Calculated properties

## SnSi3Ge4 in P-43m, +2% biaxial strain in the (001) plane
PBE results
energy relative to the unstrained cell: 7.028 meV/atom
mean in-plane stress, positive in tension: 2.208 GPa

## ScTaO4 in Cmc21, +1.2% uniaxial strain along [100]
MACE-MPA-0+D3(BJ) (machine-learned potential) results
energy relative to the unstrained cell: 0.953 meV/atom
uniaxial stress, positive in tension: 2.018 GPa

## TiCrAlC in P3̄m1, No. 164, ε_biax = +2% in the (0001) plane, all other strains zero
PET-MAD-S 1.6 (machine-learned potential) results
energy relative to the unstrained cell: 8.548 meV/atom
mean in-plane stress, positive in tension: 5.419 GPa

## BaCaMn₂Bi₄ in P4mm, No. 99, -1% equibiaxial strain in (100)
SevenNet-l3i5 (machine-learned potential) results
remark: not the ground state
energy relative to the unstrained cell: 0.940 meV/atom
mean in-plane stress, positive in tension: -0.515 GPa

## Sn₃SiO₈ in R3̄, No. 148, -3% equibiaxial strain in (101̄0)
rigid-ion Morse (force field) results
energy relative to the unstrained cell: 27.68 meV/atom
mean in-plane stress, positive in tension: -15.09 GPa

## Mn₂CoGaN in P4/mmm, No. 123, +2.25% shear deformation between [100] and [001]
PET-OMat-S (machine-learned potential) results
energy relative to the unstrained cell: 1.242 meV/atom
shear stress: 1.623 GPa

## Y3Sc2GaN6 in P3m1, -1.6% biaxial strain in the (11-20) plane
MACE-MPA-0 (machine-learned potential) results
energy relative to the unstrained cell: 7.597 meV/atom
mean in-plane stress, positive in tension: -6.125 GPa

## alpha-Si₃N₄, +1.6% equibiaxial strain in (0001)
vdW-DF-cx results
remark: doubtful: it includes the strain energy of another functional's geometry
energy relative to the unstrained cell: -1.124 meV/atom

## CaAgZn in C2/m, -1.5% biaxial strain in the (001) plane
PET-OMAD-S (machine-learned potential) results
energy relative to the unstrained cell: 2.562 meV/atom
mean in-plane stress, positive in tension: -1.300 GPa

## Hg₆SeS₂Te₃ in P31m, No. 157, ε_biax = -2.25% in the (101̄0) plane, all other strains zero
PBEsol results
remark: doubtful
energy relative to the unstrained cell: 10.52 meV/atom

## Ga₂PAs in Pmc2₁, No. 26, +3.6% uniaxial deformation along [010], cell otherwise fixed
GFN1-xTB (tight binding) results
energy relative to the unstrained cell: 9.830 meV/atom
uniaxial stress, positive in tension: 3.667 GPa

## anti-Ruddlesden-Popper Ba₄Sb₂O, -1.5% axial strain in the [110] direction
PBE results
energy relative to the unstrained cell: 1.618 meV/atom
uniaxial stress, positive in tension: -0.907 GPa